Simulation summary

[PBEsol] Pt2NiCuAl5 (11-20) [P3m1], slab thickness = 8.1 Å: ⟨d_NN⟩ = 2.428 Å, separation of the film's two opposite outermost atomic planes = 6.420 Å, min. internuclear distance = 2.374 Å
[PBE] HfNbN2 (11-20) [P-6m2], slab thickness = 6.1 Å: ⟨d_NN⟩ = 2.101 Å, separation of the film's two opposite outermost atomic planes = 4.517 Å, min. internuclear distance = 2.012 Å
[LDA] Zn2AsBr (11-20) [R3m], slab thickness = 8.1 Å: ⟨d_NN⟩ = 2.364 Å, separation of the film's two opposite outermost atomic planes = 7.023 Å, min. internuclear distance = 2.298 Å
[PBE] Re3Ni (0001) [P6_3/mmc], slab thickness = 4.4 Å: ⟨d_NN⟩ = 2.541 Å, separation of the film's two opposite outermost atomic planes = 2.092 Å, min. internuclear distance = 2.524 Å